Computed values

According to QSGW with the vertex, Na2CuP (space group Cmcm) has a smallest direct gap in vertex-corrected quasiparticle self-consistent GW of 1.90 eV.